Mn3Ga (P-6m2) / LDA / net magnetization 0.3 Bohr magnetons per atom; vs measured: Mn3Ga (D022, I4/mmm): saturation moment per atom = 0.26 μB
tetragonal CGe2Si3 (I-4m2, no. 119), (100) facet, d_slab = 3.6 Å / PBEsol (remark: doubtful: the gap is so narrow that the bands may be crossed or inverted) / theoretical minimum direct band gap 0.026 eV
trigonal ordered ZnS0.5Se0.5 (P3m1, no. 156), Cl(S), +1% (0001) epitaxial strain, dopant fraction 1/9 / PBE / a 3.985 Å / c-axis length 6.477 Å / mean dopant-site bond length (CN = 4) 2.633 Å / relative change in volume per atom 0.528 %
tetragonal AuCuSn (I4/mmm, no. 139), (001) facet, d_slab = 19.4 Å / LDA / DOS within ~0.2 eV of EF 0.433 states/eV per atom
trigonal ordered Mg0.5Zn0.5S0.75Se0.25 (P3m1, no. 156), Sb(S) (next to 1 Mg and 3 Zn), +1.6% biaxial strain in the (0001) plane (indexed on the ordered cell), 16.7% Sb doping / PBE (remark: doubtful) / M_tot per cell 0.306 μ_B / largest local magnetic moment (spin contribution) 0.106 μ_B
trigonal tin dioxide (SnO2) (P3221, no. 154), (0001) facet, d_slab = 6.4 Å / LDA / ionization energy 8.0 eV; vs measured: SnO2 (P42/mnm): ionisation energy = 8.6 eV
PbCdTe2 (R-3m) / RPBE (remark: doubtful) / DOS within ~0.2 eV of EF 0.068 states/eV per atom
anatase-type ZrO2 (I41/amd), (100) surface, 6.0 Å film / AM05 / ionization energy 6.4 eV
rhombohedral CrFeO3 (R-3, no. 148), Cr(i)⁰, 40-atom supercell / PW91 / theoretical highest occupied to lowest unoccupied eigenvalue gap 0.000 eV
monoclinic Pt2S3Se3Sn (Cm, no. 8), sheet, 2-layer / PBE+D3(BJ) / mean NN distance 2.450 Å / height difference Δz between the highest and lowest atoms 8.315 Å / average interlayer spacing 5.384 Å
B2 CoSi, (110) facet, d_slab = 5.9 Å / PBEsol / electron work function 5.0 eV; vs measured: CoSi (P213): work function = 4.87 eV (polycrystal)
trigonal ordered CdS0.5Se0.5 (P3m1, no. 156), (11-20) facet, d_slab = 8.6 Å / PBE / theoretical energy gap 1.7 eV
AgAl3 (P-6m2), (11-20) surface, 7.2 Å film / PET-MAD-S 1.6 (machine-learned potential) / γ_surf 1.0 J/m2
trigonal Hg3SSe3Te2Zn3 (P31m, no. 157) / PBE / isotropic shear modulus μ (Hill approximation) 17.73 GPa / modulus of elasticity (Hill average) 47.00 GPa / largest normal-mode wavenumber at the simulation cell's Brillouin-zone center 257.2 1/cm / mixing energy relative to HgZnSeTe and HgZnSeS in the P3m1 structure -5.992 meV/atom / Poisson's ratio νH in the Hill approximation 0.326 / longitudinal acoustic velocity (polycrystalline average) 3.252 km/s
tetragonal CoLaSi (P4/nmm, no. 129), (100) facet, d_slab = 8.0 Å / r2SCAN / γ_surf 1.3 J/m2
CaBe2As2 (P-3m1), (11-20) surface, 5.7 Å film / LDA / γ_surf 0.9 J/m2